- a-Al2O3 with an OH site density of 7.2 sites/nm², inhibitor layer of CF3COOH (bound by CF3COOH + OH* → C2O2F3* + H2O), 1.11 nm² cell: ωB97M-V//r2SCAN+rVV10 (remark: r2SCAN+rVV10 missed its lab check on layers' densities and losses; one patch of a glass that a learned potential made; the slab has a lower form) saturation density of molecules, until sites are exhausted or further molecules bind over 0.9 eV more weakly than the first 3.6 molecules per nm²
- a-InGaZnO4 with an OH site density of 6.9 sites/nm², inhibitor layer of butanethiol (bound by BuSH + OH* → C4H9S* + H2O), 1.16 nm² cell: rev-vdW-DF2//r2SCAN+rVV10 (remark: r2SCAN+rVV10 missed its lab check on layers' densities and losses; one patch of a glass that a learned potential made; the slab has a lower form) saturation density of molecules, until sites are exhausted or further molecules bind over 1.0 eV more weakly than the first 5.2 molecules per nm²
- clean Mo(110) surface, inhibitor layer of butylamine (bound by BuNH2 → C4H10N* + ½ H2), 1.54 nm² cell: optB88-vdW//r2SCAN+rVV10 (remark: r2SCAN+rVV10 missed its lab check on layers' densities and losses) saturation density of molecules, until sites are exhausted or further molecules bind over 1.2 eV more weakly than the first 5.9 molecules per nm²
- a-SiO2 with an OH site density of 4.1 sites/nm², inhibitor layer of benzaldehyde (bound by benzaldehyde + H* → C7H7O*), 1.45 nm² cell: optB88-vdW//r2SCAN+rVV10 (remark: r2SCAN+rVV10 missed its lab check on layers' densities and losses; one patch of a glass that a learned potential made; the slab has a lower form; this layer may not form) saturation density of molecules, until sites are exhausted or further molecules bind over 0.5 eV more weakly than the first 3.4 molecules per nm²
- H-capped silicon (100)-(2×1) surface, one H on each atom of the dimers, inhibitor layer of butanal (bound by butanal + H* → C4H9O*), 1.18 nm² cell: HSE06-D3(BJ)//r2SCAN+rVV10 (remark: r2SCAN+rVV10 missed its lab check on layers' densities and losses; this layer may not form) saturation density of molecules, until sites are exhausted or further molecules bind over 0.5 eV more weakly than the first 5.9 molecules per nm²
- clean W(110) surface, inhibitor layer of pinacolborane (bound by HBpin → BC6H12O2* + ½ H2), 1.48 nm² cell: RPBE//r2SCAN+rVV10 (remark: r2SCAN+rVV10 missed its lab check on layers' densities and losses; this form may be reached only by further steps) saturation density of molecules, until sites are exhausted or further molecules bind over 1.9 eV more weakly than the first 2.0 molecules per nm²
- clean (001) surface of C54-TiSi2, inhibitor layer of acetic acid (bound by AcOH → C2H3O2* + H*), 1.57 nm² cell: optB88-vdW//r2SCAN+rVV10 (remark: r2SCAN+rVV10 missed its lab check on layers' densities and losses; the slab has a lower form) saturation density of molecules, until sites are exhausted or further molecules bind over 1.5 eV more weakly than the first 3.8 molecules per nm²
- bare TiN(100), inhibitor layer of methoxytrimethylsilane (bound by SiMe3(OMe) → SiC4H11O* + ½ H2), 1.78 nm² cell: rev-vdW-DF2//r2SCAN+rVV10 (remark: r2SCAN+rVV10 missed its lab check on layers' densities and losses; its electronic state is in doubt; this layer may not form) saturation density of molecules, until sites are exhausted or further molecules bind over 0.5 eV more weakly than the first 2.2 molecules per nm²